{"compound": "Co9WTa2(0001) slab", "space_group": "P-3m1", "system": "6.2-Å-thick slab", "method": "r2SCAN", "remark": "doubtful: it includes the strain energy of another functional's geometry", "E_surf [J/m²]": 2.64}